Calculated properties

* a-(Ta<sub>2</sub>O<sub>5</sub>)<sub>0.527</sub>(TiO<sub>2</sub>)<sub>0.473</sub>: r2SCAN with HSE06's shift (remark: a learned potential made the glass) calculated Tauc gap energy E<sub>T</sub> 4.26 eV, refractive index at 633 nm 2.220
* a-(HfO<sub>2</sub>)<sub>0.556</sub>(SiO<sub>2</sub>)<sub>0.333</sub>(La<sub>2</sub>O<sub>3</sub>)<sub>0.111</sub>: r²SCAN (remark: a learned potential made the glass) dielectric constant κ (static) 14.9
* a-Ge<sub>28</sub>As<sub>21</sub>Se<sub>51</sub>: r2SCAN+rVV10 (remark: a learned potential made the glass) ρ 4.467 g/cm3, Young's modulus of elasticity 22.2 GPa, average coordination number 2.76, mean bond length 2.422 Å, energy of formation from the elements -0.115 eV atom⁻¹
* a-(Ta<sub>2</sub>O<sub>5</sub>)<sub>0.835</sub>(ZnO)<sub>0.165</sub>: r²SCAN (remark: a learned potential made the glass) dielectric constant κ (static) 20.0
* a-(In<sub>2</sub>O<sub>3</sub>)<sub>0.235</sub>(SnO<sub>2</sub>)<sub>0.469</sub>(MgO)<sub>0.296</sub>: r²SCAN (remark: a learned potential made the glass) dielectric constant κ (static) 14.4
* a-(Nb<sub>2</sub>O<sub>5</sub>)<sub>0.54</sub>(La<sub>2</sub>O<sub>3</sub>)<sub>0.46</sub>: r²SCAN (remark: a learned potential made the glass) dielectric constant κ (static) 22.5
* amorphous Zr52Mg48 oxide: r2SCAN with HSE06's shift (remark: a learned potential made the glass) calculated Tauc gap energy E<sub>T</sub> 5.28 eV, refractive index at 633 nm 2.005
* amorphous Zn0.8In0.1Sn0.1O1.15: r²SCAN (remark: a learned potential made the glass) dielectric constant κ (static) 12.6
* a-Hf<sub>0.75</sub>Si<sub>0.25</sub>O<sub>1.556</sub>N<sub>0.296</sub>: r2SCAN with HSE06's shift (remark: a learned potential made the glass) calculated Tauc gap energy E<sub>T</sub> 4.28 eV, refractive index at 633 nm 2.051
* amorphous Si0.74Y0.15Ge0.11O1.925: r2SCAN+rVV10 (remark: a learned potential made the glass) ρ 2.870 g/cm3, Young's modulus of elasticity 65.7 GPa, mean number of nearest neighbours around a cation 4.25, mean bond length 1.762 Å, energy of formation from the elements -2.93 eV atom⁻¹
* amorphous Sb21As20In14Se45: r2SCAN with HSE06's shift (remark: a learned potential made the glass) refractive index at 1550 nm 3.618
* a-Si<sub>40</sub>C<sub>14</sub>N<sub>31</sub>H<sub>15</sub> (at.%, 2.283 g/cc): r²SCAN (remark: a learned potential made the glass) dielectric constant κ (static) 7.54
* a-(SiO<sub>2</sub>)<sub>0.701</sub>(La<sub>2</sub>O<sub>3</sub>)<sub>0.221</sub>(P<sub>2</sub>O<sub>5</sub>)<sub>0.078</sub>: r²SCAN (remark: a learned potential made the glass) dielectric constant κ (static) 9.38
* amorphous As29Se40Te31: r2SCAN+rVV10 (remark: a learned potential made the glass) ρ 4.916 g/cm3, Young's modulus of elasticity 15.6 GPa, energy of formation from the elements 0.0292 eV atom⁻¹
* amorphous In86Si14 oxide: r2SCAN with HSE06's shift (remark: a learned potential made the glass) refractive index at 633 nm 2.035
* amorphous Si43H32N25 at 2.305 g/cm³: r²SCAN (remark: a learned potential made the glass) dielectric constant κ (static) 8.32
* a-(Al<sub>2</sub>O<sub>3</sub>)<sub>0.37</sub>(HfO<sub>2</sub>)<sub>0.411</sub>(ZrO<sub>2</sub>)<sub>0.219</sub>: r²SCAN (remark: a learned potential made the glass) dielectric constant κ (static) 14.2
* a-(SiO<sub>2</sub>)<sub>0.851</sub>(Al<sub>2</sub>O<sub>3</sub>)<sub>0.149</sub>: r²SCAN (remark: a learned potential made the glass) dielectric constant κ (static) 4.47
* amorphous Hf58Zr42 oxide: r2SCAN with HSE06's shift (remark: a learned potential made the glass) calculated Tauc gap energy E<sub>T</sub> 5.17 eV, refractive index at 633 nm 2.151
* a-Hf<sub>0.5</sub>La<sub>0.39</sub>Si<sub>0.11</sub>O<sub>0.775</sub>N<sub>0.687</sub>: r²SCAN (remark: a learned potential made the glass) dielectric constant κ (static) 23.4
* a-Sb<sub>10</sub>Te<sub>72</sub>S<sub>18</sub>: r2SCAN+rVV10 (remark: a learned potential made the glass) ρ 5.312 g/cm3, Young's modulus of elasticity 19.6 GPa, average coordination number 2.33, mean bond length 2.735 Å, energy of formation from the elements 0.0585 eV atom⁻¹
* a-Ag<sub>5</sub>Ge<sub>15</sub>Si<sub>24</sub>Se<sub>56</sub>: r²SCAN (remark: a learned potential made the glass) dielectric constant κ (static) 11.2
* a-(Al<sub>2</sub>O<sub>3</sub>)<sub>0.333</sub>(SrO)<sub>0.493</sub>(SiO<sub>2</sub>)<sub>0.173</sub>: HSE06 (remark: a learned potential made the glass) calculated electronic band gap taking tail states into account 4.94 eV
* a-Ge<sub>17</sub>Si<sub>16</sub>Sb<sub>22</sub>Te<sub>45</sub>: r2SCAN with HSE06's shift (remark: a learned potential made the glass; this method failed a lab check: Tauc gap, between like materials) calculated Tauc gap energy E<sub>T</sub> 0.756 eV